zinc-blende SiGe, complex of a substitutional B impurity at the Ge site and a Si monovacancy (B_Ge–V_Si), an ordered alloy, charge -1, spin 1, about C3v symmetry, nucleus: Ge with 4 Si at 2.40 to 2.42 Å, 4.09 Å from the atom with the most spin, mean of 6 alike | DD-PBE0 on HSE06 geometries (remark: the ground state is unsure) | Voronoi atomic spin population ρ: 0.032 electrons
polar orthorhombic HfO2 (space group Pca2_1), interstitial O (O_i), charge +1, spin 1/2, about C1 symmetry, nucleus: Hf with 7 O at 2.03 to 2.25 Å, 4.56 Å from the atom with the most spin | PBEsol on HSE06 geometries (remark: this charge is never the stable one; the electron may be partly the host's own) | Voronoi atomic spin population ρ: 0.003 electrons